Computed values

Q: What does r2SCAN+rVV10 with HSE06 band edges give for a rubidium bromide (100)/thallium hexachloroplatinate (100) junction?
A: The valence offset (film less substrate) is 0.263 eV and the conduction offset (film less substrate) is 3.06 eV.

Q: What does r²SCAN give for CGa2Sc6 in Fm-3m, #225?
A: The volume is 19 Å³ per atom.

Task: estimate the r2SCAN+rVV10 result for Pnma Ni2Si(001) on Fm-3m Na2Te(110).
Answer: shortest distance across 2.57 Å and interface dipole 1.60 eV

Q: What does r2SCAN+rVV10 give for the calcium selenide (100)/cubic copper(I) iodide (110) interface, fit 2?
A: The work of separation is 0.469 J/m², the shortest distance across is 2.40 Å and the interface dipole is -1.24 eV.